DFT results

1. SrGa2B2O7 (space group Cmcm), holes: HSE06 with spin–orbit coupling Seebeck coefficient at 900 K (doping 1e+18 per cm³) 858 μV/K, Seebeck coefficient at 900 K (doping 1e+19 per cm³) 659 μV/K, Seebeck coefficient at 900 K (doping 1e+20 per cm³) 461 μV/K, Seebeck coefficient at 900 K (doping 1e+21 per cm³) 263 μV/K
2. SrZnAsF (space group P4/nmm, No. 129): DFT-r2SCAN isochoric specific heat at 298 K 0.380 J/(g K)
3. BaCo2(PO4)2 (space group R-3, No. 148): r²SCAN+U mean phonon frequency (Ba) 85 cm-1, mean phonon frequency (Co) 210 cm-1, mean phonon frequency (P) 636 cm-1, mean phonon frequency (O) 504 cm-1
4. In2AlAs3 (space group I-4m2), electrons: r²SCAN with spin–orbit coupling Seebeck coefficient at 900 K (doping 1e+18 per cm³) -300 μV/K, Seebeck coefficient at 900 K (doping 1e+19 per cm³) -138 μV/K
5. ZnAl4As4Se (space group R3m, No. 160): DFT-r2SCAN highest polar longitudinal frequency 397 cm-1
6. SrCaZnAs2 (space group Cmc21, No. 36): r²SCAN with spin–orbit coupling (remark: The undoped crystal's own electrons and holes change the coefficient by 10 μV/K or more up to 10¹⁸ per cm³ at 900 K, and the second set's often at heavier doping and lower temperature too. Those values hang on the gap, and on giving electrons and holes the same relaxation time. r2SCAN usually makes a gap too narrow. HSE06 gives these bands a gap of 1.24 eV) undoped Seebeck coefficient (a, 600 K) -484 μV/K, undoped Seebeck coefficient (a, 900 K) -360 μV/K, undoped Seebeck coefficient (b, 600 K) 204 μV/K, undoped Seebeck coefficient (b, 900 K) 191 μV/K, undoped Seebeck coefficient (c, 600 K) 182 μV/K, undoped Seebeck coefficient (c, 900 K) 89 μV/K
7. LuBiO3 (space group Pnma): DFT-r2SCAN rms displacement along one axis at 0 K (Lu) 0.030 Å, rms displacement along one axis at 0 K (Bi) 0.031 Å, rms displacement along one axis at 0 K (O) 0.060 Å
8. YPd2Bi (space group Fm-3m, No. 225), holes: HSE06 with spin–orbit coupling Seebeck coefficient at 900 K (doping 1e+18 per cm³) 12 μV/K, Seebeck coefficient at 900 K (doping 1e+19 per cm³) 13 μV/K, Seebeck coefficient at 900 K (doping 1e+20 per cm³) 17 μV/K, Seebeck coefficient at 900 K (doping 1e+21 per cm³) 43 μV/K
9. CoAl2Cr3S8 (space group R3m, No. 160): r²SCAN and HSE06 static dielectric constant 11.7
10. Y2MgSe4 spinel: DFT-HSE06 electronic permittivity 5.44, refractive index 2.33, birefringence 0.000, reflectance below the gap 0.160, electronic polarisability 27.7 Å³ per formula unit
11. cesium tetrafluoroaurate (CsAuF4) (space group Immm, No. 71), electron carriers: HSE06 with spin–orbit coupling Seebeck coefficient at 300 K (doping 1e+18 per cm³) -734 μV/K, Seebeck coefficient at 300 K (doping 1e+19 per cm³) -535 μV/K, Seebeck coefficient at 300 K (doping 1e+20 per cm³) -336 μV/K, Seebeck coefficient at 300 K (doping 1e+21 per cm³) -133 μV/K
12. Ba2Fe2Ti4O13 (space group C2/m), at 300 K: r²SCAN+U frequency below which heat is carried in 100 nm grains (50%) 93 cm-1, frequency below which heat is carried in 100 nm grains (90%) 332 cm-1
13. SnP2Se3S3 (space group R3, No. 146), evaluated at temperature T = 300 K: r²SCAN+rVV10 frequency below which heat is carried in 100 nm grains (50%) 41 cm-1, frequency below which heat is carried in 100 nm grains (90%) 75 cm-1
14. Gd2CBr (space group P63/mmc): DFT-r2SCAN vibrational free energy (50 K) 33 meV/atom, vibrational free energy (100 K) 28 meV/atom, vibrational free energy (200 K) 8 meV/atom, vibrational free energy (298 K) -23 meV/atom, vibrational free energy (600 K) -159 meV/atom, vibrational free energy (1000 K) -399 meV/atom
15. Mg2SnGeN4 (space group Pmn21, No. 31): DFT-r2SCAN powder d 0.92 pm/V, largest d with pump and harmonic polarised alike 1.41 pm/V, Miller ratio 0.013 pm/V
16. BaBiGaO4 (space group P21/m): DFT-r2SCAN mean phonon frequency (Ba) 94 cm-1, mean phonon frequency (Bi) 107 cm-1, mean phonon frequency (Ga) 248 cm-1, mean phonon frequency (O) 386 cm-1
17. β-BaCu4S3: HSE06 with spin–orbit coupling undoped carriers of each sign (600 K) 5.5e+15 per cm³, undoped carriers of each sign (900 K) 1.8e+17 per cm³
18. cesium platinide (Cs2Pt) (space group P63/mmc, No. 194), electron carriers: HSE06 with spin–orbit coupling Seebeck coefficient at 900 K (doping 1e+18 per cm³) -770 μV/K, Seebeck coefficient at 900 K (doping 1e+19 per cm³) -572 μV/K, Seebeck coefficient at 900 K (doping 1e+20 per cm³) -374 μV/K, Seebeck coefficient at 900 K (doping 1e+21 per cm³) -178 μV/K
19. NiFeN (space group P4/mmm): DFT-r2SCAN net magnetic moment 0.96 μB/atom
20. bismuth(III) selenide (Bi2Se3) (space group P21/m, No. 11): r²SCAN+rVV10 rms displacement along one axis at 298 K (Bi) 0.137 Å, rms displacement along one axis at 298 K (Se) 0.126 Å
21. plutonium tribromide (PuBr3) (space group C2/m, No. 12): r²SCAN+rVV10 volume 29.6 Å³/atom
22. Ba(OH)2·H2O (space group Pmc21, No. 26), electron carriers: HSE06 with spin–orbit coupling Seebeck coefficient at 600 K (doping 1e+18 per cm³) -495 μV/K, Seebeck coefficient at 600 K (doping 1e+19 per cm³) -300 μV/K, Seebeck coefficient at 600 K (doping 1e+20 per cm³) -126 μV/K
23. HfZrON2 (space group I4mm, No. 107), evaluated at temperature T = 600 K: DFT-r2SCAN cubic forces at classical thermal displacements percent of harmonic 18, four phonon percent of heat carrying phonons scattering 18, tunnelling percent of conductivity 4
24. Zr3N4 (space group Pnma): DFT-r2SCAN vibrational free energy (50 K) 69 meV/atom, vibrational free energy (100 K) 67 meV/atom, vibrational free energy (200 K) 59 meV/atom, vibrational free energy (298 K) 44 meV/atom, vibrational free energy (600 K) -39 meV/atom, vibrational free energy (1000 K) -203 meV/atom